Cd2SSe in P4/mmm, +0.8% uniaxial strain along [001]; r2SCAN+D4; energy relative to the unstrained cell 0.450 meV/atom; uniaxial stress, positive in tension 0.836 GPa
WSeTe, sheet, +1% uniaxial strain along a shortest lattice vector; PBEsol; electron affinity 3.5 eV
MgHg2N2 in P-3m1; PBE+D3; density of states within about 0.2 eV of the Fermi level 0.476 states/eV per atom
InAl2GaSe6, two-dimensional (2D) nanosheet, in-plane strain: +1.2%, biaxial; optB88-vdW (remark: doubtful); electron affinity 5.5 eV
ZrSnSe4, two-dimensional (2D) nanosheet, in-plane strain: -0.8%, biaxial; PBEsol; density of states within about 0.2 eV of the Fermi level 0.201 states/eV per atom; energy relative to the unstrained cell 1.301 meV/atom; mean in-plane stress, positive in tension -0.605 N/m
PdAg3Cu2Sn2 in Pm, -1% biaxial strain in the (100) plane; PBEsol; longest distance from Pd to its first shell of neighbours 2.992 Å; strain normal to the (100) plane 1.253 %
RbYOTe in #25, (001) biaxial strain, ε = -1.5%; PBEsol; lowest optical phonon at the zone centre (negative if imaginary) 42.99 cm⁻¹
Al2CS in R3m; PET-MAD-S 1.6 (machine-learned potential) (remark: without LO-TO splitting); highest zone-center phonon 743 cm⁻¹
CsTlPb2F6 in #146; SevenNet-0 (machine-learned potential); volume 23 Å³ per atom
Ag2Cu2Al3 in I4mm, +0.5% biaxial strain in the (001) plane; SevenNet-l3i5 (machine-learned potential) (remark: doubtful: it relaxed to a cell whose proportions differ from the given one's by over 8%); energy relative to the unstrained cell 0.095 meV/atom; mean in-plane stress, positive in tension 0.230 GPa
SnSi5N8 in #166; PET-OMat-S (machine-learned potential) (remark: without LO-TO splitting); highest zone-center phonon 881 cm⁻¹
L12 Cu3Ag in Pm-3m, +2% biaxial strain in the (001) plane; rVV10 (remark: doubtful); density of states within about 0.2 eV of the Fermi level 0.275 states/eV per atom